First-principles data

•Ge≡Ge3 defect near the GeO$_{2}$/Ge(111) interface, 1.0 Å into the Ge from interface 1; HISS (remark: one site in one model; shallow levels aren't counted); stable charge with the Fermi level at the VBM of Ge 0.00 e; stable charge with the Fermi level at the CBM of Ge -1 e